Calculated properties

r²SCAN+rVV10 predicts that the reaction benzotriazole → C6H5N3* (with its ring open) on clean (100)-oriented TiN surface (slab cell with a surface area of 1.16 nm²) has a Bader charge of the reacting Ti atom at the transition state of 1.93 e.
r²SCAN+rVV10 predicts that the reaction HfI4 → HfI3* + I* on bare TiSi2(001) in the C54 phase (slab cell with a surface area of 1.57 nm²) (remark: other bonds change too; the saddle may be that of another motion; the slab has a lower form) has a Bader charge of the reacting Ti atom at the transition state of 1.34 e, a Bader charge of the reacting Hf atom at the transition state of 1.57 e and a Bader charge of the reacting I atom at the transition state of -0.55 e.
r²SCAN+rVV10 gives the reaction aniline → aniline* (which only swaps a proton with the surface) on amorphous TiO2 surface with an OH density of 4.1 nm⁻² (slab cell with a surface area of 1.46 nm²) (remark: one patch of a glass that a learned potential made; the saddle may be that of another motion) a Bader charge of the reacting Ti atom at the transition state of 2.31 e, a Bader charge of the reacting O atom at the transition state of -1.20 e, a Bader charge of the reacting N atom at the transition state of -1.25 e and a Bader charge of the reacting H atom at the transition state of 0.62 e.